First-principles data

crystal	symmetry	functional	remark	mixing enthalpy with respect to I4/m Li4PtO4 and I4/m Na4PtO4 [meV atom⁻¹]
Na3LiPtO4	Cm	r2SCAN+rVV10	-	26.38
PtLi2Na2O4	Cm	DFT (r2SCAN)	doubtful: the cell and its end members may not have kept one structure	46.20